DFT results

## N diffusion into the stepped Ru(10-15) surface, 4.9 N/nm² (5/cell), weakest-bound adatom, surface → subsurface (≤ 2.15 Å deep), most stable site of each, rest on the surface
r2SCAN+rVV10 + harmonic transition-state theory on rescaled rev-vdW-DF2 geometries and vibrations results
remark: not checked against measurements; a lower route may have been missed
log₁₀(k/s⁻¹) at 200 °C: -5.5
log₁₀(k/s⁻¹) at 300 °C: -2.3
log₁₀(k/s⁻¹) at 400 °C: 0.0